Calculated properties

* cubic SiC (silicon carbide) [F4̄3m], F on C's site at the Si core of the Lomer edge dislocation, Burgers vector 1/2⟨110⟩, line along ⟨110⟩, glide plane (001), core structure: 5/7 ring, one defect per 12.3 Å of line: dielectric-dependent r²SCAN hybrid on r²SCAN geometries (remark: the same calculation in r2SCAN missed its lab check in Si; the crystal between the cell's cores is strongly sheared) binding energy to the dislocation (positive if they attract, Fermi level at mid-gap, charge +1 at the core and +2 in the bulk) 3.41 eV